When NbMo3S8 (space group Imm2) (+1% biaxial strain in the (001) plane) is calculated with r2SCAN+rVV10 (remark: doubtful), the electronic density of states near the Fermi level (within about 0.4 eV) is 0.228 states/eV per atom.

When hcp In is calculated with r²SCAN, the electronic density of states near the Fermi level (within about 0.4 eV) is 0.466 states/eV per atom.

When I (space group Fmmm) is calculated with LDA, the electronic density of states near the Fermi level (within about 0.4 eV) is 0.541 states/eV per atom.

When Mn$_2$Fe$_3$Ni$_7$ (space group Fmmm) is calculated with LDA, the electronic density of states near the Fermi level (within about 0.4 eV) is 1.251 states/eV per atom, the spin polarisation near the Fermi level is -0.40 % and the largest on-site spin moment is 2.512 Bohr magnetons.